Simulation summary

crystal & space group & case & method & remark & result \\
\hline
Q³ α-cristobalite SiO2(101) surface (4.9 SiOH nm⁻²) & - & band of the Si-O stretch of O bonded to In and Si (one mode per cell) at the reacting site after the step O-SiMe3* + InMe3 → O-InMe2* + SiMe4 (earlier: SiMe3(NMe2) binds at O-H and loses NMe2 as HNMe2), 1.6 nm² supercell & GGA-PBEsol & such values missed their lab check in r2SCAN+rVV10; another conformer than in r2SCAN+rVV10; the product may have lower forms & wave number (harmonic) 975 cm-1 \\
ferroelectric orthorhombic hafnium oxide & - & O-Zr pair (O_i–Zr_Hf), charge 0, at a 3-fold site of O, C1 symmetry, local vibrational mode: the only one, mainly a stretch of O-O & RPBE at r2SCAN's lattice & its lab check passed, but had no case like this & wave number within the harmonic approximation 911 cm-1 \\
adsorbate-free Ru(0001) & - & band of the rock of CH3 bonded to Ru and Si (mixed with the rock of CH3 bonded to Si; the highest in wavenumber of 3 such; one mode per cell) at the reacting site after the step SiHMe3 → SiMe3* + H*, 1.0 nm² supercell & rev-vdW-DF2 & such values missed their lab check in r2SCAN+rVV10; the product may have lower forms & wave number (harmonic) 803 cm-1 \\
2H-tungsten diselenide & - & N-Cl pair (NSe–ClSe), 2H polytype, at the measured lattice, charge 0, C3v symmetry, local vibrational mode: the 2nd highest of 3 & HSE & - & wave number within the harmonic approximation 586 cm-1 \\
zinc-blende InP & F-43m & Mg on In's site next to P on In's site, charge -1, C1 symmetry, local vibrational mode: the 3rd highest of 14 found about its light atoms & RPBE at r2SCAN's lattice & further local modes may be missing & harmonic wavenumber for a supercell of 64 lattice sites with single-k-point sampling 379 cm-1 \\
SH/H-terminated Ge(100)-(2×1) (one of each per dimer, all SH on the same side of the dimer row) & - & band of the Mo-O stretch of O bonded to Mo (the lower in wavenumber of 2 such; one mode per cell) at the reacting site after the step S-H* + MoO2Cl2 → S-MoO2Cl* + HCl, 1.3 nm² supercell & rev-vdW-DF2 & the product may have lower forms & wave number (harmonic) 892 cm-1 \\
amorphous InGaZnO4 with 6.9 OH per nm² & - & band of the bend of OH bonded to Ga and In (mixed with the bend of OH bonded to two Zn; the 4th highest in wavenumber of 4 such; 2 modes per cell) at the reacting site before the step O-SiH2(NEt2)* + H2O → O-SiH2(OH)* + HNEt2 (earlier: SiH2(NEt2)2 binds at O-H and loses NEt2 as HNEt2), 1.2 nm² cell & GGA-PBEsol & such values missed their lab check in r2SCAN+rVV10; one small patch, and a learned potential made the glass & mean harmonic wavenumber weighted by IR intensity 787 cm-1 \\
otherwise hydrogen-covered silicon (111) face & - & band of the symmetric Si-Cl stretch of Cl bonded to Si (mixed with the Si-Si stretch of SiH bonded to two Cl and Si; one mode per cell) at the reacting site after the step SiHCl3(g) → SiHCl2* + Cl* (at two neighbouring top atoms (bare Si and bare Si)), 1.2 nm² supercell & rev-vdW-DF2 & the product may have lower forms & wave number (harmonic) 520 cm-1 \\
bare TiN(100) & - & band of the symmetric Si-C stretch of CH3 bonded to Si (one mode per cell) at the reacting site after the step SiMe3Cl → SiMe3* + Cl*, 1.2 nm² cell & r2SCAN+rVV10 & such values missed their lab check in r2SCAN+rVV10; the product may have lower forms & wave number (harmonic) 609 cm-1; ω_harm (D in place of H) 556 cm-1 \\
zinc-blende ZnS & - & interstitial H atom (H_i), charge -1, C2v symmetry, local vibrational mode: the highest of 3 & HSE06 at r2SCAN's lattice & - & harmonic wavenumber for a supercell of 64 lattice sites with single-k-point sampling 1252 cm-1 \\
adsorbate-free W(110) & - & band of the antisymmetric Mo-Cl stretch of Cl bonded to Mo and W (one mode per cell) at the reacting site before the step MoCl4* → MoCl3* + Cl* (earlier: MoCl5 dissociates at its bond to Cl), 1.1 nm² supercell & GGA-PBEsol & such values missed their lab check in r2SCAN+rVV10 & wave number (harmonic) 312 cm-1 \\
adsorbate-free Ir(111) & - & band of the in-plane vibration of H bonded to three Ir (the lower in wavenumber of 2 such; one mode per cell) at the reacting site before the step F* + H* → HF (earlier: HF dissociates at a bond to H), 1.0 nm² supercell & GGA-PBEsol & such values missed their lab check in r2SCAN+rVV10 & wave number (harmonic) 678 cm-1 \\
adsorbate-free Cu(111) & - & gain peak (mostly the antisymmetric C-H stretch of CH3 bonded to Si) in the infrared difference spectrum (after less before, reacting groups only, field normal to the surface, 20 cm-1 line width) of the step SiMe3(NMe2) → SiMe3* + NMe2*, 0.9 nm² supercell & r2SCAN+rVV10 & such values missed their lab check in r2SCAN+rVV10; the product may have lower forms & wave number (harmonic) 3063 cm-1 \\
alpha-quartz GeO2 & P3121 & vacancy of Ge next to interstitial H, charge -3, C1 symmetry, local vibrational mode: the highest of 3, mainly a stretch of O-H & HSE06 at r2SCAN's lattice & rough, as the stretch pulls hard on its neighbours & harmonic wavenumber for a supercell of 72 lattice sites with single-k-point sampling 2274 cm-1 \\
GaN (gallium nitride) & - & N-P pair (N_i–P_N), charge -1, C1 symmetry, further mode above the host's phonon bands: the highest of 2, largest on an N with 4 Ga as neighbours & r²SCAN & - & wave number within the harmonic approximation 810 cm-1 \\
hydroxylated (0001) surface of α-Al2O3 at a bridging OH coverage of 15.3 nm⁻² & - & band of the O-H stretch of hydrogen-bonded OH bonded to two Al (the highest in wavenumber of 4 such; one mode per cell) at the reacting site after the step O-H* + (O)2HfCl2* → (O)3HfCl* + HCl (earlier: HfCl4 binds at O-H and loses Cl as HCl, then the grafted group loses Cl as HCl to another O-H), 1.4 nm² supercell & rev-vdW-DF2 & such values missed their lab check in r2SCAN+rVV10; the product may have lower forms & wave number (harmonic) 3699 cm-1 \\